| formula | case | method | remark | defect level E(+1/0) − Ev, hydrostatic strain with ΔV/V₀ = -1.5% [eV] | defect level E(+1/0) − Ev, hydrostatic strain with ΔV/V₀ = +1.5% [eV] | (+1/0) transition level above the valence band maximum under -2% biaxial (001) in-plane strain, for the lowest-energy orientation [eV] | (+1/0) transition level above the valence band maximum under +2% biaxial (001) in-plane strain, for the lowest-energy orientation [eV] | (+1/0) charge transition level above the VBM at -1% strain under uniaxial stress along [110], most favorable defect orientation [eV] | (+1/0) charge transition level above the VBM at +1% strain under uniaxial stress along [110], most favorable defect orientation [eV] |
|---|---|---|---|---|---|---|---|---|---|
| zinc-blende Si₀.₅Ge₀.₅ | complex formed by a P-for-Ge substitution and a Sb-for-Si substitution, atomically ordered alloy, global-minimum geometry for each charge state q | HSE06 | not checked against measurements | 0.577 | 0.597 | 0.475 | 0.435 | 0.505 | 0.548 |